At the r2SCAN+U level, AlV3O9 (space group C2/c, no. 15) shows a mean atomic volume of 14.5 Å3/atom. At the DFT-r2SCAN level, the Sc2Ni3Ga5(010) surface (space group Cmc21, no. 36) (without spin polarization) shows a surface energy of 1.43 J/m2.